Simulation summary

ruthenium atom replacing rhodium at the Σ3 [1-10](112) symmetric tilt grain boundary in RhAl of CsCl type, solute coverage of one atom per 0.87 nm² by DFT (PBEsol) (remark: not checked against measurements) => segregation energy at the most stable site, relative to a substitutional site in bulk RhAl (negative = favorable segregation) 0.16 eV